compound; case; theory; remark; activation energy of the defect diffusion coefficient, charge +2, 100–400 °C [eV]; log₁₀(D₀ / cm² s⁻¹) for charge state +2, 100–400 °C
an O vacancy in amorphous InGaZnO4 of low density (5.53 g/cm³); 168-atom sample no. 7; DD-PBE0 + transition-state theory with r2SCAN prefactors; "a learned potential made the glass; not checked against measurements"; 1.74; -0.6